DFT results

Sn2Si5 (C2/m), neutral Si vacancy (site 2 of 5), 42-atom cell, Sn-rich by GGA-PBEsol (remark: doubtful) → formation energy 1.4 eV